PBE0-D3(BJ)/SMD//B3LYP-D4 with no outer waters predicts that the aqueous conversion of [Hf(NO3)(OH)(H2O)5]²⁺ (dodecahedral, singlet, ligand bound by 2 O) to [Hf(NO3)(OH)(H2O)6]²⁺ (tricapped trigonal prismatic, singlet, ligand bound by 2 O) (balanced by liquid water; ligand, in any protonation state: nitrate) (remark: not checked against measurements) has a standard ΔG at 25 °C of 20.4 kJ/mol. PBE0-D3(BJ)/SMD//B3LYP-D4 with no outer waters gives the aqueous conversion of [Ga(C2H4NO2)(OH)(H2O)3]⁺ (octahedral, singlet, ligand bound by 1 amine N and 1 carboxyl O) to [Ga(C2H4NO2)(OH)(H2O)2]⁺ (trigonal bipyramidal, singlet, ligand bound by 1 amine N and 1 carboxyl O) (balanced by liquid water; ligand, in any protonation state: glycinate) (remark: not checked against measurements) a standard ΔG at 25 °C of 11.6 kJ/mol. ωB97M-V/SMD//B3LYP-D4 with no outer waters predicts that the aqueous conversion of [Mg(C4H4O6)(H2O)5] (octahedral, singlet, ligand bound by 1 carboxyl O, protonated at alcohol O ×2) to [Mg(C4H4O6)(H2O)3] (octahedral, singlet, ligand bound by 1 alcohol OH and 2 carboxyl O, protonated at alcohol O and coordinated alcohol O) (balanced by liquid water; ligand, in any protonation state: L-tartrate) (remark: not checked against measurements) has a standard ΔG at 25 °C of -9.5 kJ/mol. LC-ωPBE-D3(BJ)/SMD//B3LYP-D4 with no outer waters gives the aqueous conversion of [Zr(C3H2O4)2(H2O)4] (square antiprismatic, singlet, ligand bound by 4 carboxyl O) to [Zr(C3H2O4)2(H2O)3] (capped trigonal prismatic, singlet, ligand bound by 4 carboxyl O) (balanced by liquid water; ligand, in any protonation state: malonate) (remark: not checked against measurements) a standard ΔG at 25 °C of -10.4 kJ/mol.